First-principles data

Fr₂NiCl₆ (francium nickel chloride) [Fm3̄m], (110) surface plane, 3.6 Å thick by hybrid DFT (HSE06) => electron affinity 5.02 eV
InGaNSb (100) [Pmn2₁], 7.6 Å thick by DFT-LDA => ionisation energy 5.07 eV
rock-salt InTe, Sc replacing In, 1 out of 16 by DFT (PBEsol) => density of states N(E) averaged over approximately E_F ± 0.4 eV 0.432 states/eV per atom
Zr₂Nb₂C₃ (zirconium niobium carbide) [C2/m] by DFT (r2SCAN) => density of states N(E) averaged over approximately E_F ± 0.2 eV 0.300 states/eV per atom
Mg4Ag3 [I4/mmm], (100) surface, 6.6 Å film by hybrid DFT (HSE06) => calculated bandgap energy 0.00 eV
Y2SnC [P63/mmc] by PET-OMat-S (machine-learned potential) => VRH shear modulus G 47.09 GPa, VRH Young's modulus 116.3 GPa, elastic constant C11 142.8 GPa, elastic constant C12 39.49 GPa, elastic constant C13 36.74 GPa, elastic constant C33 145.3 GPa
Ir-Rh-Co-Al compound IrRhCoAl₃ [P4mm], (110) surface plane, 4.2 Å thick by HSEsol (remark: doubtful: it includes the strain energy of another functional's geometry) => surface energy σ 2.32 J/m2
Zr4CuAs [P4/mcc] by MACE-MPA-0 (machine-learned potential) => ΔE_f -0.50 eV atom⁻¹
Ta5Te4 [I4/m] by HSE12s => cell volume per atom 21.3 Å3/atom
AuAsTe [P1̄], neutral Ar interstitial, 30 atoms per supercell by DFT (r2SCAN) => density of states N(E) averaged over approximately E_F ± 0.4 eV 0.325 states/eV per atom
Au₂Sb (gold antimonide) [P6₃/mmc], (0001) surface plane, 12.8 Å thick by DFT-LDA => density of states N(E) averaged over approximately E_F ± 0.2 eV 0.437 states/eV per atom
CsAgRuBr₅Cl [P1] by hybrid DFT (HSE06) (remark: doubtful: the cells may be in different spin or electronic states, so their differences needn't come from the stated change) => calculated bandgap energy 0.93 eV
Ru-Rh compound RuRh₂ [I4/mmm], (001) surface plane, 22.7 Å thick by MS-PBEl => density of states N(E) averaged over approximately E_F ± 0.2 eV 1.015 states/eV per atom
Ga₄N₂AsSb [P4̄m2], Te replacing Sb, 1 out of 4 by DFT (r2SCAN) => a-axis length 3.648 Å, cell length c 10.65 Å, avg. dopant–NN distance (4 neighbors) 2.644 Å, per-atom volume change ΔV/V_0 0.476 %
YScCSe (112̄0) [P6₃mc], 9.0 Å thick by DFT (r2SCAN) => ionisation energy 4.09 eV
Au-Ag-Sn compound Au₃Ag₂Sn₂ [C2/m], (100) surface plane, 9.9 Å thick by DFT (r2SCAN) => WF 4.33 eV